Computed values

With r2SCAN, we obtain for rhombohedral FePt2Ag (No. 166) a permittivity at 633 nm (ε1) of -12 and a permittivity at 633 nm (ε2) of 18. With r2SCAN, we obtain for orthorhombic Ca4IrGa3 (No. 25) a permittivity at 633 nm (ε1) of -2.3 and a permittivity at 633 nm (ε2) of 14. With r2SCAN, we obtain for monoclinic Ti5Ta5Mo2 (No. 12) a permittivity at 633 nm (ε1) of -4.1 and a permittivity at 633 nm (ε2) of 15. With r2SCAN, we obtain for orthorhombic CuCoPdS4 (No. 74) a permittivity at 633 nm (ε1) of 8.8 and a permittivity at 633 nm (ε2) of 18. Calculations on hexagonal La4Pt3Te (No. 194) with r2SCAN yield a permittivity at 633 nm (ε1) of -8.9 and a permittivity at 633 nm (ε2) of 11. Calculations on tetragonal RhHg2 (No. 123) with r2SCAN yield a permittivity at 633 nm (ε1) of -1.8 and a permittivity at 633 nm (ε2) of 7.2. With r²SCAN+rVV10, we obtain for tetragonal Ba2GaBi4 (No. 139) a permittivity at 633 nm (ε1) of -11 and a permittivity at 633 nm (ε2) of 11. Calculations on tetragonal RuZn4 (No. 87) with r2SCAN yield a permittivity at 633 nm (ε1) of 5.0 and a permittivity at 633 nm (ε2) of 21.